First-principles data

At the r2SCAN+rVV10 level, glassy 26.2Nb2O5-46.2ZrO2-15.4Y2O3-12.3Sc2O3 (mol%) (remark: a learned potential made the glass) shows a minimum thermal conductivity κ_min at 300 K from the Cahill model of 0.99 W/m·K, a high-temperature k_min from the Cahill model of 1.1 W/m·K, a longitudinal acoustic (LA) sound velocity v_LA of 5.48 km s⁻¹ and a shear sound velocity of 2.82 km s⁻¹.
According to r2SCAN+rVV10, glassy 51ZrO2·49TiO2 (remark: a learned potential made the glass) has a minimum thermal conductivity κ_min at 300 K from the Cahill model of 1.2 W/m·K, a high-temperature k_min from the Cahill model of 1.4 W/m·K, a longitudinal acoustic (LA) sound velocity v_LA of 6.31 km s⁻¹ and a shear sound velocity of 3.29 km s⁻¹.